Simulation summary

Compound & Symmetry & Theory & Lowest optical phonon at the zone centre (negative if imaginary) [cm⁻¹] \\
\hline
RhSnTe & P21/c & PET-OMat-S (machine-learned potential) & 60.89 \\